Simulation summary

- AuAlTi2O6 (Pmm2), at 15 GPa: GGA-PBE hole effective mass (harmonic mean over directions) 1.604 mₑ
- ordered W0.5Mo0.5O3 (#11), (001) plane strained biaxially by +2.25%, remaining dimensions unchanged: rev-vdW-DF2 CBM effective mass 0.72 mₑ
- BaFCl (P4/nmm): GGA-PBEsol (remark: without LO-TO splitting) highest optical phonon frequency at Γ 283 1/cm
- Mn2PtNi (Pmmm), +1.5% biaxial strain in the (001) plane, other dimensions held: LDA (remark: doubtful) mean nearest-neighbour distance 2.271 Å, distance from platinum to the closest atom in its first coordination shell 2.487 Å, first-shell Pt bond distance (max.) 2.668 Å
- Ti3Pb (#194), biaxial ε∥ = +3.6%, (0001) plane: EAM (force field) volume 23.0 Å^3/atom
- In5AlP4As2 (#156), biaxial ε∥ = -3%, (0001) plane: MACE-MPA-0 (machine-learned potential) strain-induced change in total energy 21.25 meV atom⁻¹, ⟨σ∥⟩ (tension positive) -4.445 GPa
- ordered Ga0.5Al0.5As (#156), biaxial ε∥ = +2.4%, (0001) plane: GGA-PBE volume 24.6 Å^3/atom
- PtMgO2 (R-3m): LDA (remark: doubtful) density of states within about 0.2 eV of the Fermi energy 0.770 states/eV per atom, average Fermi velocity 2.532 10⁵ m/s